Simulation summary

## Pt4GeSi3 in Pm
rSCAN results
density of states within about 0.2 eV of the Fermi level: 0.229 states/eV per atom